Simulation summary

| Compound | Symmetry | Case | Theory | Volume [Å³/atom] |
|---|---|---|---|---|
| YB5C | P4mm | - | GGA-PBEsol | 9.6 |
| La2PN | P4/mmm | - | PW91 | 23.6 |
| TiMoCN | R3m | - | SevenNet-0 (machine-learned potential) | 10.0 |
| InBPSb | R3m | 3 GPa | MACE-MPA-0 (machine-learned potential) | 21.4 |